{"compound": "SiHCH3 on the (0001) surface of ruthenium", "method": "rev-vdW-DF2", "remark": "this method missed its lab check; a bond is so stretched that an adsorbate may be little more than its pieces", "formation energy (against CH4(g), SiH4(g) and H2(g)) [eV]": -2.06}